tetragonal Ba₂PdAu₃Al₄ in P4̄m2, #115
functional: r2SCAN
computed band gap including spin-orbit coupling: 0.00 eV